Compound, Symmetry, Case, Method, Remark, Result
V_O defect in the interface region of a-Al2O3 on a-InGa3Zn2O8, -, "2.3 Å into the amorphous InGa3Zn2O8 from interface 2, total charge +1, reaction: H in the O vacancy → the vacancy + H on a nearby anion", HSE06, one path at one site in one model; not checked against measurements, ΔE‡ (forward) 1.30 eV
"H-adsorbed Al(110) (θ = 2.2 H/nm², initially adsorbate-free surface)", -, surface unit cell of 0.90 nm², rev-vdW-DF2//r²SCAN+rVV10, r2SCAN+rVV10 missed its lab check on level shifts, φ 4.63 eV; work function change upon surface modification 0.37 eV
"fluorinated monoclinic HfO2(-111), with 18.3 F per nm²", -, surface F atom (bonded to 3 Hf; 1.4 Å below the surface's top heavy atom; one of 3 alike), r²SCAN ΔSCF on r²SCAN+rVV10 geometries, "its lab check passed, but had no case like this; the surface is metastable, as it has a lower form", "F 1s ionization potential (IP, relative to vacuum, aligned to one experimental line) 693.89 eV"
anti-aligned PtSe2-on-GaSe bilayer in the AbbA CbA registry, -, "bottom-up stacking notation, uppercase anions, strained into a commensurate 1×1 cell", HSE06-D3(BJ) on r²SCAN+rVV10 geometries, "not checked against measurements; sensitive to the layer spacing, which this method didn't relax", total energy relative to the AbbA BaC-stacked bilayer -13.38 meV per unit cell
"hydroxylated monoclinic ZrO2(-111), with 4.5 bridging OH per nm²", -, "H2O adsorbed on a full inhibitor layer of acetylacetone (enol) (bound by Hacac + OH* → C5H7O2* + H2O; 3.0 per nm²), 1.33 nm² cell", transition-state theory on r²SCAN+rVV10, this method missed its lab check on layers' densities and losses, molecular desorption activation energy from the local Arrhenius slope at 250 °C 0.77 eV; log10(A_des / s⁻¹) for molecular desorption at 250 °C 16.7; log10 k_des (k_des in s⁻¹) for desorption of the intact molecule at 150 °C 7.6; log10 k_des (k_des in s⁻¹) for desorption of the intact molecule at 250 °C 9.3; log10 k_des (k_des in s⁻¹) for desorption of the intact molecule at 350 °C 10.5; log10 k_des (k_des in s⁻¹) for desorption of the intact molecule at 450 °C 11.3
amorphous In-Ga-Zn oxide (In:Ga:Zn = 4:2:3), -, "O atom (bonded to 2 In, 1 Ga and 1 Zn; 3.99 Å from the defect) at interstitial H (charge +1; as a hydroxyl; nearest metals Zn at 2.5 Å, In at 2.6 Å, Ga at 2.6 Å, In at 3.3 Å and Ga at 3.4 Å)", HSE06 on r²SCAN geometries, such values missed their lab check; a learned potential made the glass; includes a lasting rearrangement of the glass, ¹⁷O C_Q 2.90 MHz
monolayer In2S3 in the α-In2Se3 structure, -, "biaxial strain ε = -1%, uniform polarization switching, fixed cell", HSE06 on r²SCAN+rVV10 geometries, not checked against measurements; not at this method's own saddle, switching barrier 33.03 meV per 5-atom cell
gas-phase reaction BCl2(NHMe) → BCl2 + NHMe, -, -, a collision-limit estimate on ωB97M(2)//PBE0-D3(BJ), not checked against measurements, log₁₀ of the upper-bound high-pressure-limit rate coefficient in s⁻¹ at 200 °C -41.7; log₁₀ of the upper-bound high-pressure-limit rate coefficient in s⁻¹ at 300 °C -31.1; log₁₀ of the upper-bound high-pressure-limit rate coefficient in s⁻¹ at 400 °C -23.6
Ti(HBr)NBr2 adsorbed on the N/Ti termination of TiN(100), -, -, rev-vdW-DF2, "this method missed its lab check; a bond is so stretched that an adsorbate may be little more than its pieces; some starts fell apart, so it may be short-lived", "ΔE_form (ref. Ti(s), HBr(g), NH3(g), H2(g)) -5.18 eV"
MoO2(C2H5)Cl* + H* → MoO2Cl* + C2H6* on Mo(110), -, -, harmonic transition-state theory on optB88-vdW//rev-vdW-DF2, the same calculation in rev-vdW-DF2 missed its lab check on barriers; further bonds break past the saddle, "log10 of the forward rate coefficient in s⁻¹ per surface site at 200 °C, for unit coverages of the reactants 1.0; log10 of the forward rate coefficient in s⁻¹ per surface site at 300 °C, for unit coverages of the reactants 3.2; log10 of the forward rate coefficient in s⁻¹ per surface site at 400 °C, for unit coverages of the reactants 4.8; log10 of the reverse reaction rate per site in s⁻¹ at unit coverages and 300 °C 4.6"
GeSi3, P-4m2, "Ti at the Si position, ordered alloy, host site 2g (neighbors: 2 × Si, 2 × Ge, ⟨d⟩ = 2.38 Å)", r2SCAN, -, "shortest Ti–Ge separation, defect charge 0 2.50 Å; titanium displacement from the lattice site in the 0 charge state 0.07 Å"
"La,Al-codoped polar orthorhombic (Pca2_1) Hf0.5Zr0.5O2 with La on 3.12% and Al on 3.12% of the cation sites and compensating vacancies on 1.56% of the O sites", -, "cell and ions relaxed to zero stress, single Hf15Zr15LaAlO63 SQS cell, single-domain state, 1 along the long axis, 3 along P measured from the fluorite phase", r2SCAN, not checked against measurements, stiffness coefficient C44 89 GPa; stiffness coefficient C55 83 GPa; stiffness coefficient C66 115 GPa
surface reaction AlCl(ads) → Al(ads) + Cl(ads) on Al/Ni-terminated NiAl(110), -, -, harmonic transition-state theory on r²SCAN+rVV10//rev-vdW-DF2, the same calculation in rev-vdW-DF2 missed its lab check on barriers; the saddle has no imaginary mode on a rigid slab, log10 of the rate constant of the forward reaction in s⁻¹ at 200 °C -1.3; log10 of the rate constant of the forward reaction in s⁻¹ at 300 °C 1.1; log10 of the rate constant of the forward reaction in s⁻¹ at 400 °C 2.7; log10 of the reverse reaction rate per site in s⁻¹ at unit coverages and 300 °C 11.6; log10 of the reactive sticking probability at 300 °C 0.0
Pca2₁ HfO2 with 6.25% Sc on cation sites and 3.12% F on anion sites, -, "cell and ions relaxed to zero stress, single Hf30Sc2O62F2 SQS cell, single-domain state, 1 along the long axis, 3 along P measured from the fluorite phase", r²SCAN+rVV10, not checked against measurements, stiffness coefficient C44 96 GPa; stiffness coefficient C55 97 GPa; stiffness coefficient C66 136 GPa
Al3Sc, Pm-3m, "Cu diffusion via vacancies, Al-site species + V_Al pair, chemical-potential range cut off by elemental precipitation or spontaneous vacancies, stability against other compounds not imposed", PBEsol on r²SCAN geometries, the same calculation in r2SCAN missed its lab check; diffusion in real samples may be far faster, "activation energy of diffusion with equilibrium vacancies, Al-rich 2.76 eV; activation energy of diffusion with equilibrium vacancies, Sc-rich 2.13 eV"
two-quintuple-layer α-In2Se3 slab with stacking sequence AbBcA-BaCcB and both tetrahedral sides turned away from the van der Waals gap, -, "under -2% biaxial strain, stacking listed bottom to top, anions in uppercase", rev-vdW-DF2, "not checked against measurements; a layer's own planes slip at some shifts, so it may keep its form only by symmetry", VBM relative to the vacuum level above -5.098 eV; CBM vs. vacuum (top surface) -4.577 eV
B out-diffusion at the Cu(111) surface, -, "initial state: most stable subsurface site down to 2.15 Å, final state: most stable surface site, 2.0 B atoms nm⁻²", rev-vdW-DF2, not checked against measurements, "Ea (overall, without ZPE) 0.96 eV; change in the energy barrier on including zero-point energy -0.03 eV; pre-exp. factor (300 °C) 9.7e+12 s⁻¹"
"single Au atom on a free-standing 1H-MoS2 sheet one layer thick, with one S vacancy on its upper face, stretched 6% biaxially", -, -, RPBE on r²SCAN+rVV10 geometries, the same calculation in r2SCAN+rVV10 missed its lab check, "Eb at the lowest-energy site, relative to the free atom (positive = bound) 2.91 eV; relative energy of the deepest site (zero: adatom on pristine sheet) -2.61 eV"
cleavage of free BiCl3⁺ into BiCl2 and Cl with the charge retained on the Cl fragment, -, -, ωB97M-V//ωB97X-D3(BJ), not checked against measurements, energy change on dissociation at 0 K 5.52 eV
InGaZnO4 in the amorphous phase, -, "O atom (bonded to 1 In and 2 Ga; 3.57 Å from the defect) at an O vacancy holding two H (charge +2; as one H on metal and a hydroxyl; the missing O was bonded to 2 In and 1 Ga; nearest metals Ga at 1.8 Å, In at 2.1 Å, In at 3.0 Å, Ga at 3.7 Å and Ga at 3.7 Å)", r2SCAN, "such values missed their lab check; a learned potential made the glass; the sign means little, as η is near 1", ¹⁷O C_Q 3.47 MHz; asymmetry parameter of the nuclear quadrupole interaction 0.98
tetragonal (P42/nmc) ZrO2 with Al on 6.25% of the cation sites and compensating vacancies on 1.56% of the O sites, -, "clamped to the polar phase's (111) plane at -3% biaxial strain, in its own lowest orientation, one quasi-random Zr30Al2O63 cell", r2SCAN, the same calculation in r2SCAN+rVV10 missed its lab check, energy relative to the antipolar Pbca film -47.6 meV per formula unit
4H-CSi, P6_3mc, "Ni at the Si position, 4H polytype, charge -2, spin 1, on the hexagonal site of Si, about C3v symmetry, nucleus: C with 4 Si at 1.87 to 1.90 Å, 4.77 Å from the atom with the most spin, mean of 6 alike", PBEsol on HSE06 geometries, -, isotropic ¹³C hyperfine coupling constant 5.78 MHz; ¹³C anisotropic hyperfine parameter b (A∥ = a + 2b) 1.25 MHz; local spin population from Voronoi analysis 0.021 electrons
dissociative electron attachment to gas-phase CHF2CF2CH2F giving CHF2CF2CHF⁻ (a weakly bound complex of fragments) + H, -, "parent molecule: 1,1,2,2,3-pentafluoropropane", B2GP-PLYP-D3(BJ)//ωB97X-D3(BJ), not checked against measurements, 0 K thermochemical limit for the reaction 1.63 eV
CHCHC on Ru(10-15), -, -, rev-vdW-DF2, -, nearest surface Ru distance from adsorbate C 1.99 Å; longest C–C bond in the adsorbed species 1.44 Å; intra-adsorbate C–H bond length 1.10 Å